Simulation summary

According to DFT (r2SCAN), tetragonal HfSiO₄ (I4₁/a, No. 88) (using the TiSiO₄ cell parameters) has a total (electronic + ionic) dielectric constant of 13.0. Experimentally, unstrained HfSiO4 (amorphous) has a static permittivity of 15.
According to DFT (r2SCAN), tetragonal AgCaAsO₄ (I4̄, No. 82) has a directionally averaged hole effective mass (harmonic mean) of 2.592 m0.
At the DSH level, rhombohedral CdIn₂PbO₆ (R3, No. 146) shows a theoretical bandgap of 2.38 eV.
According to DFT (r2SCAN), K2HgSiSSe3 (Cm) (remark: without LO-TO splitting) has a highest phonon wavenumber at q = 0 (without LO–TO splitting) of 497 cm^-1.
According to rVV10, trigonal TiMoS₃Se (P3m1, No. 156) (+2.25% strain along [112̄0], no Poisson relaxation) has a lowest optical phonon frequency at Γ (imaginary shown as negative) of 24.87 cm^-1.
According to SevenNet-l3i5 (machine-learned potential), tetragonal NaK₂OCl (P4/mbm, No. 127) has a volume per atom of 25.1 Å3/atom.
At the hybrid DFT (HSE06) level, tetragonal Sr₂Zn₂BiSbF₂ (P4mm, No. 99) shows a theoretical bandgap of 0.47 eV.
At the DFT (PBEsol) level, monoclinic LiAlSe₂O₈ (C2/m, No. 12) shows a total (electronic + ionic) dielectric constant of 11.3.
At the PET-OMat-S (machine-learned potential) level, Rh2GaGe (Fm-3m) shows a lowest optical phonon frequency at Γ (imaginary shown as negative) of 131.8 cm^-1.
At the AM05 level, tetragonal MoPt₃ (I4/mmm, No. 139) shows a D(E) averaged from about 0.2 eV below to about 0.2 eV above EF of 0.763 states/eV per atom and a ⟨vF⟩ of 4.329 10⁵ m/s.
According to DFT (PBEsol), InSbF6 (C2/m) has a total (electronic + ionic) dielectric constant of 9.2.
According to evGW0@r2SCAN, rhombohedral CaCdBr₂ (R3̄m, No. 166) has a theoretical bandgap of 3.77 eV.